Formula & Symmetry & Case & Functional & Remark & Quadrupole coupling eQVzz/h of ⁴⁷Ti [MHz] \\
\hline
anatase titanium dioxide & I4$_{1}$/amd, tetragonal & Ni$_{Ti}$ center, charge -2, spin 1, about D2d symmetry, nucleus: Ti with 6 O at 1.83 to 2.00 Å, 3.74 Å from the atom with the most spin, mean of 4 alike & DD-PBE0 on HSE06 geometries & not checked against measurements & -22.1 \\